Simulation summary

LAK on r2SCAN geometries gives an O atom (bonded to 1 In and 2 Ga at 1.83 to 2.07 Å) in amorphous indium-gallium oxide (1:5 In:Ga) (sample 3, generated by quenching, no defect introduced) (remark: such values missed their lab check; a learned potential made the glass) a nuclear quadrupole coupling constant C_Q of ¹⁷O of 5.66 MHz.

HSE06 on r2SCAN geometries gives an O atom (bonded to 3 In and 1 Ga; 2.80 Å from the defect) at an O vacancy with one H 3.3 Å away (charge -1; as H on metal; the missing O was bonded to 2 Ga and 1 Zn; the metals nearest to the vacant site are Ga at 1.6 Å, In at 2.0 Å, Ga at 2.2 Å, Zn at 3.3 Å and In at 3.7 Å) in amorphous In-Ga-Zn oxide (In:Ga:Zn = 10:1:1) (remark: such values missed their lab check; a learned potential made the glass; it may ionize in a larger cell; metals trap two of the electrons, and in HSE06 such forms are almost never as stable as charge +1; includes a lasting rearrangement of the glass) a nuclear quadrupole coupling constant C_Q of ¹⁷O of -2.96 MHz.

r²SCAN gives an O atom (bonded to 3 Ga and 1 Zn; to 3 Ga without the defect; 3.56 Å from the defect) at an O vacancy holding two H (charge +2; as one H on metal and a hydroxyl; the missing O was bonded to 3 Ga; nearest metals Ga at 1.8 Å, Ga at 1.8 Å, Ga at 2.5 Å, Ga at 3.3 Å and Ga at 3.4 Å) in amorphous gallium-zinc oxide (5:1 Ga:Zn) (remark: such values missed their lab check; a learned potential made the glass) a nuclear quadrupole coupling constant C_Q of ¹⁷O of 2.91 MHz and an EFG asymmetry parameter η of 0.26.

r²SCAN gives an O atom (bonded to 1 In, 1 Ga and 1 Zn; 3.73 Å from the defect) at an O vacancy holding one H (charge -1; as H on metal; the missing O was bonded to 2 In, 1 Ga and 1 Zn; nearest metals In at 1.7 Å, Zn at 2.2 Å, Ga at 2.3 Å, In at 3.1 Å and Ga at 3.4 Å) in amorphous indium gallium zinc oxide with an atomic ratio of In:Ga:Zn = 2:3:1 (remark: such values missed their lab check; a learned potential made the glass; it may ionize in a larger cell; metals trap two of the electrons, and in HSE06 such forms are almost never as stable as charge +1) a nuclear quadrupole coupling constant C_Q of ¹⁷O of 3.19 MHz and an EFG asymmetry parameter η of 0.70.

HSE06 on r2SCAN geometries predicts that an O atom (bonded to 1 Ga and 3 Zn; 2.60 Å from the defect) at an O vacancy holding one H (charge -1; as H on metal; the missing O was bonded to 4 Zn; nearest metals Zn at 1.8 Å, Zn at 1.8 Å, Zn at 2.0 Å, Zn at 2.2 Å and Ga at 3.1 Å) in amorphous Ga-Zn oxide (Ga:Zn = 1:2) (remark: such values missed their lab check; a learned potential made the glass; it may ionize in a larger cell; metals trap two of the electrons, and in HSE06 such forms are almost never as stable as charge +1) has a nuclear quadrupole coupling constant C_Q of ¹⁷O of 2.62 MHz.

r²SCAN predicts that an O atom (bonded to 1 In and 2 Ga; 2.39 Å from the defect) at an O vacancy with one H 3.0 Å away (charge -1; as H on metal; the missing O was bonded to 1 In, 1 Ga and 1 Zn; the metals nearest to the vacant site are Zn at 1.6 Å, In at 2.0 Å, Ga at 2.5 Å, Zn at 3.1 Å and Zn at 3.5 Å) in a-InGaZnO₄ (cooling rate 270 K/ps) (remark: such values missed their lab check; a learned potential made the glass; it may ionize in a larger cell; metals trap two of the electrons, and in HSE06 such forms are almost never as stable as charge +1; includes a lasting rearrangement of the glass) has a nuclear quadrupole coupling constant C_Q of ¹⁷O of 6.00 MHz and an EFG asymmetry parameter η of 0.33.

LAK on r2SCAN geometries predicts that an O atom (bonded to 1 In and 2 Ga; 2.97 Å from the defect) at interstitial H (charge +1; as a hydroxyl; nearest metals In at 2.5 Å, Ga at 2.6 Å, In at 2.6 Å, Ga at 2.8 Å and In at 2.8 Å) in amorphous indium-gallium oxide (2:1 In:Ga) (remark: such values missed their lab check; a learned potential made the glass) has a nuclear quadrupole coupling constant C_Q of ¹⁷O of 5.26 MHz.

HSE06 on r2SCAN geometries predicts that an O atom (bonded to 3 In and 1 Zn; 3.98 Å from the defect) at interstitial H (charge -1; as H on metal; nearest metals In at 1.9 Å, In at 2.2 Å, In at 2.7 Å, In at 2.8 Å and Ga at 2.9 Å) in amorphous indium gallium zinc oxide with an atomic ratio of In:Ga:Zn = 3:2:1 (remark: such values missed their lab check; a learned potential made the glass; usually not the lowest form at this charge) has a nuclear quadrupole coupling constant C_Q of ¹⁷O of 2.16 MHz.

HSE06 on r2SCAN geometries gives an O atom (bonded to 2 In and 2 Ga; to 1 In and 2 Ga without the defect; 3.46 Å from the defect) at interstitial H (charge -1; as a hydroxyl; nearest metals Ga at 2.4 Å, Ga at 2.4 Å, Ga at 2.5 Å, In at 2.6 Å and Ga at 3.1 Å) in amorphous indium-gallium oxide (1:2 In:Ga) (remark: such values missed their lab check; a learned potential made the glass; metals trap two of the electrons, and in HSE06 such forms are almost never as stable as charge +1; includes a lasting rearrangement of the glass) a nuclear quadrupole coupling constant C_Q of ¹⁷O of 3.22 MHz.

LAK on r2SCAN geometries gives an O atom (bonded to 3 Ga; 2.85 Å from the defect) at an O vacancy holding one H (charge -1; as H on metal; the missing O was bonded to 2 Ga and 1 Zn; nearest metals Ga at 1.7 Å, Zn at 2.0 Å, Ga at 2.5 Å, Zn at 3.0 Å and Ga at 3.1 Å) in amorphous gallium-zinc oxide (2:1 Ga:Zn) (remark: such values missed their lab check; a learned potential made the glass; metals trap two of the electrons) a nuclear quadrupole coupling constant C_Q of ¹⁷O of 4.78 MHz.

LAK on r2SCAN geometries gives an O atom (bonded to 1 In and 2 Ga; 3.84 Å from the defect) at interstitial H (charge -1; as H on metal; nearest metals In at 1.8 Å, Ga at 2.2 Å, Ga at 2.5 Å, Ga at 2.7 Å and In at 2.8 Å) in amorphous indium gallium zinc oxide with an atomic ratio of In:Ga:Zn = 1:4:1 (remark: such values missed their lab check; a learned potential made the glass; usually not the lowest form at this charge; includes a lasting rearrangement of the glass) a nuclear quadrupole coupling constant C_Q of ¹⁷O of 3.94 MHz.

r²SCAN gives an O atom (bonded to 2 In and 1 Ga; 3.24 Å from the defect) at an O vacancy (charge 0; the missing O was bonded to 4 In; nearest metals In at 1.8 Å, In at 2.1 Å, In at 2.4 Å, In at 2.6 Å and In at 3.8 Å) in amorphous indium gallium zinc oxide with an atomic ratio of In:Ga:Zn = 3:1:1 (remark: such values missed their lab check; a learned potential made the glass) a nuclear quadrupole coupling constant C_Q of ¹⁷O of 4.46 MHz and an EFG asymmetry parameter η of 0.72.